Relaxed structures from a DFT study of these cases:
- MoCl5 adsorbed on a full inhibitor layer of octylphosphonic acid (bound by OctPO3H2 + OH* → PC8H18O3* + H2O; 4.1 per nm²) on amorphous SiO2 with 4.1 OH per nm²
- the reaction [C8H17O3P]H* + MoCl5 → [C8H17O3P]MoCl4* + HCl at a full inhibitor layer of octylphosphonic acid (bound by OctPO3H2 + OH* → PC8H18O3* + H2O; 4.1 per nm²) on amorphous SiO2 with 4.1 OH per nm²
- MoCl5 adsorbed on a full inhibitor layer of octylphosphonic acid (bound by OctPO3H2 + OH* → PC8H18O3* + H2O; 4.1 per nm²), less one molecule per cell, on amorphous SiO2 with 4.1 OH per nm²
- the reaction O-H* + MoCl5 → O-MoCl4* + HCl at a full inhibitor layer of octylphosphonic acid (bound by OctPO3H2 + OH* → PC8H18O3* + H2O; 4.1 per nm²), less one molecule per cell, on amorphous SiO2 with 4.1 OH per nm²
- the reaction [C8H17O3P]H* + MoCl5 → [C8H17O3P]MoCl4* + HCl at a full inhibitor layer of octylphosphonic acid (bound by OctPO3H2 + OH* → PC8H18O3* + H2O; 4.1 per nm²), less one molecule per cell, on amorphous SiO2 with 4.1 OH per nm²

They can include metastable forms and reference structures, such as a clean host or a free molecule. Learned potentials proposed many of the starting structures, and made any amorphous part.

A slab (C48Cl4H113MoO72P6Si29, net moment 1 μB), relaxed in r2SCAN+rVV10 with the first 34 atoms held:
273
Lattice="12.0481 0 0 -0.1842 12.0409 0 0 0 35" pbc="T T F"
H 6.495 8.504 6
H 1.397 2.37 6.221
H 5.891 4.253 6.189
H 11.44 11.547 6.236
O 0.269 11.591 6.618
O 0.771 2.226 6.933
O 8.161 3.645 7.092
H 10.633 4.226 7.212
Si 6.606 3.958 7.436
Si 6.571 8.685 7.449
Si 0.771 0.764 7.654
O 7.192 10.182 7.743
H 2.94 4.14 7.884
Si 9.444 3.98 8.027
O 5.941 2.668 8.148
O 7.549 7.546 8.092
O 5.076 8.57 8.086
O 2.237 0.405 8.21
O 6.488 5.182 8.481
O 9.145 0.083 8.704
O 11.695 0.874 8.784
O 9.067 5.368 8.81
O 3.884 10.753 8.875
O 9.703 2.679 8.951
Si 7.654 6.183 8.968
Si 7.948 10.878 9.001
Si 3.326 0.06 9.346
Si 10.2 1.178 9.301
Si 4.285 9.267 9.312
O 8.806 9.659 9.647
O 2.968 8.441 9.835
O 6.863 11.426 10.101
O 5.329 9.28 10.562
O 2.308 11.819 10.685
Si 2.991 4.287 9.333
O 2.959 5.883 9.484
O 4.471 1.17 9.664
Si 5.361 2.528 9.682
O 4.376 3.763 9.98
O 1.795 3.56 10.149
O 7.352 6.42 10.548
Si 2.797 7.028 10.578
O 10.284 1.067 10.908
O 6.483 2.655 10.88
Si 9.22 9.484 11.202
O 1.351 6.84 11.277
O 10.711 10.015 11.418
O 11.706 3.216 11.519
O 4.112 7.009 11.581
Si 1.27 3.304 11.67
O 9.012 7.983 11.729
Si 7.108 11.47 11.695
O 9.014 3.166 11.751
Si 10.418 2.342 11.914
Si 4.964 8.398 11.894
Si 7.692 7.074 11.992
Si 1.998 0.295 12.135
Si 7.58 2.472 12.075
O 8.226 10.398 12.079
O 7.822 0.873 12.156
O 1.961 1.926 12.223
O 0.313 11.827 12.357
O 6.389 7.956 12.495
O 1.59 4.611 12.591
O 5.823 11.11 12.612
Si 1.039 6.141 12.726
O 3.928 9.209 12.82
Si 11.417 10.592 12.755
H 4.3 5.801 12.939
O 7.982 6.083 13.215
O 11.551 6.133 13.272
O 0.212 9.311 13.259
O 2.725 11.586 13.259
O 10.649 1.843 13.424
O 7.281 2.873 13.649
O 4.275 5.099 13.622
O 1.79 7.167 13.738
O 10.292 11.244 13.744
Si 3.304 10.218 13.921
Si 5.869 11.24 14.235
Si 10.297 0.657 14.449
Si 1.021 8.496 14.398
O 6.183 0.75 14.526
Si 11.038 6.548 14.781
O 9.527 7.02 14.813
O 7.169 10.386 14.757
Si 7.383 1.767 14.851
O 6.348 5.774 14.894
Si 7.932 6.451 14.859
O 2.291 9.391 14.854
O 4.535 10.644 14.882
O 8.786 0.965 14.951
P 4.875 5.425 15.031
H 4.381 7.718 15.131
O -0.045 7.736 15.368
O 7.303 7.962 15.35
H 9.833 9.54 15.429
O 0.773 3.313 15.529
H 3.014 6.749 15.606
H 2.281 0.609 15.734
O 11.285 0.717 15.746
C 4.087 6.86 15.746
O 0.103 10.44 15.718
O 11.173 5.257 15.775
O 4.702 4.201 15.891
P 7.551 9.375 15.879
O 8.281 5.57 16.287
C 9.222 9.714 16.314
O 7.027 2.291 16.37
H 4.534 2.646 16.385
P 0.156 4.274 16.444
P 0.043 11.72 16.447
H 9.233 10.793 16.511
C 1.796 0.472 16.703
O 4.623 1.772 16.848
H 1.809 5.911 16.767
H 5.715 4.427 16.912
H 3.921 9.178 16.951
H 1.62 1.478 17.088
O 6.598 9.568 17.071
C 4.446 7.13 17.211
H 3.449 11.53 17.2
O 6.155 11.996 17.181
P 6.071 1.411 17.33
H 5.528 7.243 17.292
H 6.377 10.562 17.25
C 1.26 5.25 17.44
H 9.572 7.896 17.445
H 10.869 9.058 17.447
C 9.785 8.966 17.527
O 11.27 3.574 17.552
H 3.133 4.22 17.719
O 6.31 4.683 17.72
P 7.765 5.181 17.693
C 3.791 8.413 17.718
C 2.475 11.659 17.669
H 4.175 6.272 17.831
H 2.706 8.266 17.813
H 2.057 10.651 17.759
O 11.504 11.492 17.888
H 0.65 5.892 18.08
H 11.102 0.164 18.225
O 8.686 4.086 18.211
C 2.201 4.361 18.269
Cl 9.448 1.262 18.428
H 1.772 3.361 18.391
H 7.329 7.418 18.397
C 7.783 6.532 18.846
H 9.411 10.623 18.832
C 9.344 9.533 18.873
H 2.626 1.293 19.044
C 6.23 1.924 19.043
H 8.829 6.759 19.048
H 5.454 8.832 19.023
C 4.365 8.949 19.031
C 2.84 0.219 19.076
H 7.019 2.669 19.127
Mo 10.306 3.343 19.139
H 8.291 9.312 19.079
H 4.19 10.03 19.064
H 5.29 2.424 19.284
H 3.896 0.145 19.359
H 2.721 5.992 19.571
C 2.464 4.932 19.655
H 11.259 9.042 19.707
H 4.504 4.309 19.809
Cl 10.959 5.481 19.848
H 5.679 11.944 19.771
H 7.521 0.428 19.887
C 6.49 0.766 20.012
C 10.208 9.028 20.019
H 0.765 11.72 19.962
C 7.065 6.12 20.149
H 6.008 6.391 20.076
Cl 0.03 2.322 20.198
H 1.537 4.889 20.231
H 9.973 7.981 20.226
H 2.032 10.545 20.225
C 1.829 11.622 20.19
H 3.34 3.106 20.349
H 7.086 5.031 20.264
H 2.729 8.446 20.348
C 3.823 8.356 20.323
C 3.573 4.179 20.374
H 4.038 7.284 20.373
Cl 9.064 3.195 21.083
H 10.587 10.799 21.161
C 10.048 9.852 21.293
H 8.767 6.462 21.398
C 7.702 6.724 21.394
H 7.654 7.82 21.359
H 4.366 10.13 21.409
H 8.993 10.124 21.422
C 6.268 1.168 21.469
H 2.311 1.297 21.453
C 4.425 9.041 21.544
C 2.3 0.205 21.554
H 6.626 2.19 21.632
H 5.497 8.806 21.599
H 5.195 1.178 21.698
H 11.667 7.514 21.712
C 3.805 4.594 21.823
H 4.108 5.646 21.861
H 0.55 8.973 21.946
H 3.125 11.967 21.885
H 8.078 0.262 22.144
H 4.655 4.022 22.21
H 6.507 11.232 22.21
H 0.283 0.072 22.276
C 7.012 0.224 22.403
H 1.778 5.044 22.406
C 11.826 8.345 22.406
H 2.228 3.366 22.617
H 7.039 5.099 22.597
C 10.531 9.139 22.559
C 1.107 11.863 22.629
C 2.597 4.393 22.732
C 7.072 6.192 22.672
H 6.028 6.521 22.749
H 2.702 8.98 22.813
H 1.118 10.778 22.777
H 9.752 8.448 22.898
C 3.75 8.667 22.855
H 3.734 7.576 22.959
H 10.65 9.874 23.364
H 1.157 7.173 23.619
C 0.269 7.796 23.738
H 1.508 1.594 23.823
H 8.896 6.423 23.784
C 6.857 0.528 23.884
C 7.824 6.591 23.936
C 1.53 0.508 23.968
H 4.448 10.381 23.982
H 7.122 1.576 24.072
H 9.553 4.301 24.086
H 7.712 7.67 24.102
C 4.425 9.291 24.067
H 5.806 0.422 24.182
C 2.886 4.662 24.209
H 11.544 7.186 24.213
H 5.46 8.948 24.159
H 2.538 0.267 24.326
H 7.108 3.867 24.319
H 3.26 5.688 24.323
H 4.865 3.761 24.362
H 0.519 8.606 24.431
H 7.333 10.616 24.499
H 8.601 11.823 24.463
H 11.538 0.375 24.684
H 3.539 2.657 24.718
C 7.55 11.665 24.74
C 3.882 3.689 24.829
H 1.945 4.621 24.766
C 0.499 0.116 25.017
C 9.128 3.981 25.039
H 3.906 9.039 24.994
H 9.282 2.902 25.113
C 7.649 4.331 25.15
C 7.362 5.835 25.18
H 0.332 11.079 25.202
H 6.285 5.991 25.315
H 9.705 4.455 25.838
H 4.015 3.883 25.895
H 0.676 0.62 25.969
H 7.234 3.88 26.057
H 7.849 6.265 26.062
C 7.387 11.878 26.238
H 7.761 0.89 26.476
H 6.345 11.685 26.517
H 8.133 9.932 26.833
H 9.361 11.196 26.818
C 8.315 10.987 27.054
H 8.179 11.132 28.126

A slab (C40Cl5H97MoO70P5Si29, net moment 1 μB), relaxed in r2SCAN+rVV10 with the first 34 atoms held:
247
Lattice="12.0481 0 0 -0.1842 12.0409 0 0 0 35" pbc="T T F"
H 6.495 8.504 6
H 1.397 2.37 6.221
H 5.891 4.253 6.189
H 11.44 11.547 6.236
O 0.269 11.591 6.618
O 0.771 2.226 6.933
O 8.161 3.645 7.092
H 10.633 4.226 7.212
Si 6.606 3.958 7.436
Si 6.571 8.685 7.449
Si 0.771 0.764 7.654
O 7.192 10.182 7.743
H 2.94 4.14 7.884
Si 9.444 3.98 8.027
O 5.941 2.668 8.147
O 7.549 7.546 8.092
O 5.076 8.57 8.086
O 2.237 0.405 8.21
O 6.488 5.182 8.481
O 9.145 0.083 8.704
O 11.695 0.874 8.784
O 9.067 5.368 8.81
O 3.884 10.753 8.875
O 9.703 2.679 8.951
Si 7.654 6.183 8.968
Si 7.948 10.878 9.001
Si 3.326 0.06 9.346
Si 10.2 1.178 9.301
Si 4.285 9.267 9.312
O 8.806 9.659 9.647
O 2.968 8.441 9.835
O 6.863 11.426 10.101
O 5.329 9.28 10.562
O 2.308 11.819 10.685
Si 2.993 4.294 9.327
O 2.952 5.886 9.482
O 4.47 1.17 9.665
Si 5.358 2.529 9.68
O 4.371 3.761 9.977
O 1.788 3.555 10.121
O 7.349 6.428 10.551
Si 2.833 7.028 10.587
O 10.281 1.072 10.905
O 6.476 2.658 10.88
Si 9.226 9.467 11.197
O 1.391 6.846 11.308
O 10.74 9.956 11.384
O 11.702 3.24 11.5
Si 1.27 3.305 11.639
O 4.137 7.022 11.566
O 9.001 3.17 11.746
O 9.003 7.976 11.743
Si 7.114 11.453 11.7
Si 10.413 2.359 11.892
Si 4.95 8.4 11.909
Si 7.661 7.089 11.999
Si 2.003 0.309 12.124
O 7.81 0.866 12.14
Si 7.571 2.462 12.071
O 8.27 10.417 12.079
O 1.959 1.937 12.214
O 0.308 11.849 12.272
O 6.398 8.011 12.507
O 1.626 4.589 12.58
Si 1.112 6.123 12.741
Si 11.462 10.587 12.677
O 5.864 11.07 12.66
O 3.901 9.217 12.844
O 7.931 6.095 13.232
O 0.324 9.367 13.22
O 11.618 6.165 13.285
O 2.709 11.607 13.268
O 10.664 1.849 13.389
O 7.276 2.824 13.654
O 10.38 11.2 13.723
O 1.879 7.139 13.769
Si 3.294 10.247 13.938
Si 1.103 8.469 14.318
Si 5.888 11.176 14.288
Si 10.369 0.631 14.406
O 6.222 0.679 14.615
O 3.991 5.006 14.583
Si 7.439 1.703 14.834
Si 11.076 6.625 14.766
O 9.547 7.019 14.821
O 7.112 10.228 14.829
O 8.822 0.865 14.862
H 3.102 4.711 14.919
O 6.236 5.913 14.939
Si 7.929 6.398 14.867
O 2.23 9.473 14.899
O 4.516 10.642 14.914
O -0.048 7.884 15.3
H 9.827 9.718 15.284
O 1.599 4.311 15.508
O 11.387 0.655 15.642
O 7.435 7.874 15.633
P 4.969 5.502 15.691
O 11.353 5.419 15.839
H 4.419 7.796 15.815
O 8.36 5.178 15.936
H 11.619 1.535 16
P 7.64 9.343 16.001
C 9.306 9.895 16.224
H 9.171 10.981 16.312
O 7.217 2.252 16.365
P 0.415 4.434 16.379
C 4.271 6.953 16.496
H -0.13 10.192 16.487
O 11.656 3.106 16.567
H 3.188 6.798 16.564
O 5.205 4.433 16.741
H 10.709 3.322 16.994
H 5.067 2.953 17.333
H 10.375 8.35 17.253
O 6.815 9.602 17.274
O 6.277 12.004 17.276
P 8.608 4.863 17.444
C 10.142 9.401 17.397
H 6.592 10.613 17.4
H 6.387 4.585 17.526
C 11.444 10.186 17.473
P 6.583 1.418 17.574
O 9.506 3.68 17.611
H 2.144 10.452 17.584
H 11.228 11.234 17.687
O 5.191 2.083 17.812
H 10.244 6.51 17.772
H 5.932 7.047 17.907
C 4.856 7.252 17.888
H 9.481 1.284 17.995
C 0.771 4.982 18.043
H 1.208 5.986 18.012
O 7.23 4.677 18.132
H 8.638 7.139 18.149
H 4.763 8.324 18.073
H 0.618 8.592 18.236
H 2.679 4.012 18.326
C 9.304 6.281 18.277
H 9.587 9.491 18.338
C 0.375 9.633 18.493
H 1.301 2.976 18.631
H 11.858 5.058 18.562
C 1.661 10.444 18.569
H 4.381 10.707 18.628
C 1.681 3.993 18.774
H 4.236 5.422 18.849
H 1.416 11.487 18.798
H 8.636 11.918 18.825
C 8.967 0.96 18.904
C 7.61 1.654 19.009
C 4.163 6.5 19.018
H 3.096 6.745 18.974
H 11.728 1.023 19.153
H 7.723 2.721 19.195
H 2.814 8.834 19.374
H -0.094 9.598 19.486
H 3.461 0.649 19.629
C 2.638 9.891 19.599
C 3.97 10.63 19.641
H 11.378 7.173 19.714
H 7.033 1.233 19.84
C 9.573 6.016 19.762
H 10.886 11.582 19.822
H 10.026 5.024 19.877
C 11.204 0.611 20.025
C 9.835 1.267 20.119
H 9.952 2.354 20.209
H 6.484 5.629 20.184
H 4.69 10.033 20.213
C 1.76 4.284 20.265
H 8.627 5.986 20.309
C 3.866 12.018 20.254
H 5.032 0.44 20.378
H 2.078 5.322 20.429
C 4.717 6.836 20.412
C 10.503 7.062 20.365
H 5.201 7.821 20.38
H 10.008 8.041 20.374
H 3.69 3.376 20.551
H 2.174 9.916 20.596
H 0.751 4.205 20.694
Cl 7.317 10.337 20.843
H 2.342 2.309 20.859
C 5.711 5.804 20.937
H 1.046 0.422 21.02
H 9.313 0.93 21.021
C 2.691 3.336 21.002
H 5.194 4.844 21.058
H 3.893 6.93 21.131
H 3.395 11.973 21.242
C 0.03 0.755 21.266
H 0.114 1.813 21.546
H 0.745 7.823 21.487
H 11.397 5.694 21.759
C 10.981 6.71 21.766
H 8.02 4.828 22.136
H 6.95 7.104 22.126
H 11.233 10.951 22.142
C 6.353 6.19 22.262
C -0.002 7.676 22.277
H 11.592 8.661 22.448
C 2.78 3.631 22.492
H 10.127 6.683 22.45
C 11.41 11.987 22.463
H 3.155 4.653 22.632
H 10.627 0.323 22.816
Cl 7.159 0.693 22.927
H 4.687 2.718 22.876
H 1.768 3.618 22.923
C 7.236 5.096 22.854
Cl 4.898 9.555 22.919
H 3.324 1.624 23.007
H 6.634 4.19 22.988
H 5.569 6.443 22.99
Mo 6.885 10.5 23.11
C 3.657 2.641 23.247
H 1.263 6.289 23.327
H 1.32 11.611 23.257
C 0.705 7.209 23.546
Cl 8.782 9.346 23.459
C 0.355 11.99 23.618
H 1.452 7.957 23.838
H 0.722 0.983 23.934
H 8.499 6.381 24.064
C 7.866 5.499 24.181
H 11.123 6.149 24.476
H 11.803 10.113 24.515
H 8.483 4.699 24.595
C 11.824 6.951 24.727
C 3.642 2.825 24.762
H 5.166 4.363 24.847
C -0.111 11.158 24.804
H 3.521 5 24.857
H 7.1 5.749 24.92
H 11.212 7.844 24.909
H 2.619 2.675 25.128
H 4.249 2.038 25.222
C 4.153 4.186 25.219
H 10.977 11.517 25.184
Cl 6.694 10.745 25.393
H 0.606 11.186 25.627
H 1.13 5.676 25.837
C 0.536 6.58 25.992
H 4.183 4.254 26.308
H 1.224 7.378 26.285
H 11.91 6.396 26.83

A slab (C40Cl5H97MoO70P5Si29, net moment 1 μB), relaxed in r2SCAN+rVV10 with the first 34 atoms held:
247
Lattice="12.0481 0 0 -0.1842 12.0409 0 0 0 35" pbc="T T F"
H 6.495 8.504 6
H 1.397 2.37 6.221
H 5.891 4.253 6.189
H 11.44 11.547 6.236
O 0.269 11.591 6.618
O 0.771 2.226 6.933
O 8.161 3.645 7.092
H 10.633 4.226 7.212
Si 6.606 3.958 7.436
Si 6.571 8.685 7.449
Si 0.771 0.764 7.654
O 7.192 10.182 7.743
H 2.94 4.14 7.884
Si 9.444 3.98 8.027
O 5.941 2.668 8.147
O 7.549 7.546 8.092
O 5.076 8.57 8.086
O 2.237 0.405 8.21
O 6.488 5.182 8.481
O 9.145 0.083 8.704
O 11.695 0.874 8.784
O 9.067 5.368 8.81
O 3.884 10.753 8.875
O 9.703 2.679 8.951
Si 7.654 6.183 8.968
Si 7.948 10.878 9.001
Si 3.326 0.06 9.346
Si 10.2 1.178 9.301
Si 4.285 9.267 9.312
O 8.806 9.659 9.647
O 2.968 8.441 9.835
O 6.863 11.426 10.101
O 5.329 9.28 10.562
O 2.308 11.819 10.685
Si 3.003 4.29 9.324
O 2.968 5.883 9.475
O 4.472 1.168 9.665
Si 5.364 2.524 9.685
O 4.379 3.759 9.98
O 1.794 3.548 10.11
O 7.334 6.431 10.542
Si 2.83 7.024 10.577
O 10.279 1.082 10.909
O 6.475 2.642 10.895
Si 9.207 9.46 11.201
O 1.375 6.838 11.271
O 10.714 9.96 11.392
O 11.695 3.253 11.471
Si 1.263 3.303 11.622
O 4.123 7.023 11.571
O 8.99 7.966 11.746
Si 7.102 11.455 11.703
O 8.991 3.168 11.776
Si 10.415 2.372 11.894
Si 4.943 8.398 11.909
Si 7.647 7.079 11.991
Si 1.995 0.307 12.119
Si 7.565 2.45 12.097
O 8.236 10.394 12.085
O 7.823 0.856 12.152
O 1.943 1.935 12.208
O 0.306 11.833 12.247
O 6.387 8.002 12.506
O 1.627 4.588 12.559
Si 1.092 6.116 12.702
Si 11.441 10.597 12.678
O 5.837 11.109 12.661
O 3.901 9.219 12.849
O 7.907 6.052 13.196
O 11.598 6.144 13.237
O 0.255 9.358 13.253
O 2.688 11.601 13.268
O 10.708 1.89 13.396
O 7.254 2.794 13.683
O 1.853 7.135 13.73
O 10.379 11.259 13.707
Si 3.27 10.241 13.939
Si 1.064 8.445 14.314
Si 5.869 11.159 14.291
Si 10.407 0.677 14.416
O 4.08 4.627 14.437
O 6.272 0.631 14.707
H 3.171 4.382 14.739
Si 11.057 6.551 14.734
Si 7.895 6.33 14.833
O 9.527 6.936 14.792
O 7.055 10.143 14.783
O 8.866 0.91 14.884
Si 7.459 1.7 14.886
O 6.189 5.842 14.872
O 2.196 9.455 14.881
O 4.485 10.652 14.918
H 9.802 9.354 15.046
O -0.064 7.803 15.295
H 3.938 7.476 15.351
O 1.561 4.145 15.469
P 4.921 5.332 15.558
O 7.398 7.803 15.587
O 11.422 0.655 15.658
O 11.33 5.3 15.755
H 9.227 10.848 15.753
O 8.31 5.133 15.921
P 7.667 9.271 15.921
C 9.357 9.783 15.941
H 11.622 1.502 16.101
C 3.958 6.728 16.148
H 2.93 6.364 16.257
O 7.253 2.243 16.425
P 0.428 4.404 16.379
O 5.193 4.387 16.715
O 11.683 3.115 16.805
H 11.258 9.958 16.794
H 4.944 2.812 17.141
H 10.734 3.355 17.169
O 6.951 9.566 17.249
C 10.271 9.657 17.153
H 5.474 7.743 17.267
H 3.168 9.015 17.271
H 6.76 10.578 17.408
O 6.483 11.987 17.436
O 5.026 1.878 17.487
H 6.36 4.685 17.541
P 8.571 4.939 17.453
C 4.489 7.314 17.451
H 10.374 8.626 17.485
P 6.519 1.418 17.588
H 10.222 6.614 17.573
O 9.425 3.739 17.693
H 1.143 6.265 17.687
H 2.967 4.574 17.861
C 0.913 5.216 17.905
H 0.561 11.168 17.906
H 9.568 11.538 17.904
O 7.174 4.913 18.141
H 8.655 7.233 18.115
C 3.58 8.382 18.063
C 9.342 6.383 18.177
H 4.638 6.507 18.173
C 9.87 10.565 18.307
H 12.011 0.56 18.534
C 2.112 4.508 18.54
H 2.722 7.89 18.539
H 4.845 10.057 18.527
H 1.892 3.44 18.636
H 0.049 5.206 18.577
H 2.895 12.04 18.604
H 9.223 1.592 18.721
H 8.988 10.157 18.815
C 0.125 11.599 18.815
H 2.289 1.457 19.144
C 4.304 9.281 19.076
C 7.141 1.964 19.167
H 7.074 3.052 19.194
H 11.406 7.494 19.33
C 11 10.763 19.308
H 5.931 7.903 19.396
C 2.603 0.461 19.475
C 8.539 1.492 19.567
H 4.613 4.783 19.587
C 9.781 6.14 19.628
H 11.383 9.787 19.621
H 10.326 5.192 19.682
H 3.561 9.81 19.68
H 8.506 0.432 19.839
H 6.4 1.587 19.88
C 2.51 5.063 19.903
H 2.55 6.159 19.862
C 1.197 11.701 19.888
C 5.289 8.56 19.991
C 10.672 7.275 20.116
H 6.682 10.189 20.052
H 11.132 1.972 20.216
H 10.073 8.186 20.227
H 1.51 10.688 20.179
H 10.603 11.232 20.214
H 4.467 1.192 20.307
C 3.865 4.529 20.349
H 8.905 6.022 20.274
H 3.832 3.433 20.38
H 9.035 3.38 20.444
C 3.608 0.593 20.607
H 1.744 4.812 20.648
C 9.076 2.322 20.729
H 4.752 7.905 20.689
H 0.944 0.106 20.791
H 1.027 8.238 20.778
C 6.202 9.503 20.764
H 7.728 8.001 20.897
H 3.794 11.656 20.926
C 10.501 1.958 21.115
H 6.429 5.114 21.237
H -0.089 6.035 21.306
H 8.904 10.162 21.258
C 11.441 6.998 21.402
H 5.62 10.139 21.445
H 10.525 0.925 21.486
H 3.158 1.07 21.483
C 7.278 8.761 21.549
H 8.416 2.21 21.599
H 1.114 2.423 21.685
C 4.332 5.06 21.697
H 4.24 6.153 21.715
C 0.424 8.086 21.685
H 11.135 3.903 21.786
H 5.884 3.585 21.9
H -0.092 9.036 21.864
C 5.773 4.673 22
H 3.037 8.88 22.057
C 8.37 9.678 22.08
C 11.112 2.874 22.167
H 10.752 6.892 22.249
H 6.814 8.208 22.374
H 3.673 4.69 22.491
C 0.468 2.445 22.574
H 1.815 6.784 22.662
H 9.103 9.141 22.687
H 7.945 10.477 22.692
H 1.329 10.617 22.694
Cl 6.162 0.869 22.808
C 1.369 7.77 22.838
H 0.434 1.41 22.942
H 8.362 5.169 22.917
C 2.489 8.798 23.004
H 10.466 2.899 23.054
H 1.239 4.341 23.235
H 3.15 2.66 23.31
C 6.244 5.094 23.384
C 2.005 10.18 23.431
H 6.121 6.178 23.495
H 2.841 10.874 23.547
C 1.105 3.329 23.638
H 7.825 3.625 23.568
C 7.693 4.707 23.649
H 3.209 8.423 23.74
H 0.802 7.689 23.774
C 2.438 2.782 24.132
H 5.594 4.635 24.138
Cl 8.938 0.747 24.391
H 1.475 10.13 24.386
H 0.415 3.43 24.483
H 2.307 1.801 24.596
H 8.023 5.012 24.645
Cl 5.698 10.295 24.674
Mo 6.825 0.255 24.933
H 2.897 3.443 24.87
Cl 5.635 1.956 25.756
Cl 7.323 11.751 27.065
